Computed values

When BaCsCl3 in P4/mbm is calculated with PBEsol+D3, the highest zone-centre vibration of the computed cell is 228.7 cm⁻¹.

We ran r2SCAN on OsSi2 in P4/mmm and found that its lowest optical phonon at the zone centre (negative if imaginary) is 179.4 cm⁻¹.

When Al2BP2As in P3m1 ((0001)-plane biaxial strain: +0.5%) is calculated with LDA, the energy relative to the unstrained cell is 0.547 meV/atom and the mean in-plane stress, positive in tension is 0.995 GPa.

We ran PBEsol on Ba2SeS5 in C2 (remark: doubtful) and found that its mean electronic relative permittivity is 5.862 and its long-wavelength refractive index (mean over directions) is 2.421.

When K2LiAlH6 in Fm-3m (+1.6% biaxial strain in the (001) plane, other dimensions held) is calculated with HSE06, the calculated band gap is 3.41 eV.

We ran r2SCAN on AlTa in P21/m (remark: without LO-TO splitting) and found that its top optical phonon is 358 cm-1.

When MnLa2O4 in I4/mmm (at 16 GPa) is calculated with MACE-MPA-0 (machine-learned potential) (remark: doubtful: it relaxed to a cell whose proportions differ from the given one's by over 8%), the volume is 13.6 Å³/atom.

We ran RPA@r2SCAN on TaAu3 in P-6m2 and found that its energy of formation is 0.00 eV/atom.

When Al2PSb in Pmc21 (+2.4% uniaxial strain along [001], other dimensions held) is calculated with LDA, the calculated band gap is 0.76 eV.

When Si2Te3 in R-3m is calculated with rVV10, the lowest optical phonon at the zone centre (negative if imaginary) is 42.09 cm⁻¹.

We ran r2SCAN on GaNi6Ta in P4/mmm (remark: without LO-TO splitting) and found that its top optical phonon is 274 cm-1.

When FeEu2H6 in Fm-3m (+1% biaxial (001) strain at constant perpendicular cell length) is calculated with r2SCAN (remark: without LO-TO splitting), the top optical phonon is 1612 cm-1.